Simulation summary

We ran DFT (PBE) on Zr4H7O (P-43m) and found that its formation energy referenced to the Fm-3m phases of ZrH2 and ZrO2 is 28.81 meV atom⁻¹.